Computed values

## SiGe (space group F-43m) doped with Be to 1.5×10²¹ cm⁻³ (6.25% substitution of Si), ordered alloy, neutral dopants in a periodic supercell, undoped r2SCAN lattice parameters, without SOC
HSE06 on r2SCAN geometries results
remark: not checked against measurements
depth of the Fermi level below the VBM (pristine host, same hole density, compensating jellium): 0.686 eV